DFT results

crystal; method; remark; jump rate per path along the easiest diffusion direction at 25 °C [s⁻¹]; jump rate per path along the easiest diffusion direction at 100 °C [s⁻¹]; jump rate per path along the easiest diffusion direction at 250 °C [s⁻¹]; jump rate per path along the easiest diffusion direction at 400 °C [s⁻¹]
lone molybdenum adatom on a pseudomorphic Ir monolayer film on Cu(111); transition-state theory on PBEsol; "not checked against measurements; the added element's arrangement is assumed; the prefactor is assumed, and may be tenfold off"; 4100; 360000; 6.4e+07; 1.2e+09